Computed values

HfVSe4 (P21/m, #11), magnetic moments reversed on every other (010) plane by rev-vdW-DF2 → ρ_calc 6.807 g/cm3, mean nearest-neighbour (NN) spacing 2.546 angstrom
In4AlP3Sb2 (Imm2) by DFT (PBEsol) → volume per atom 27.7 Å3/atom
Cu6Pb (R-3m, #166) by BEEF-vdW → volume per atom 15.1 Å3/atom
InGaAl5P7 (R3m, #160) by mTASK → calculated minimum direct band gap 2.615 eV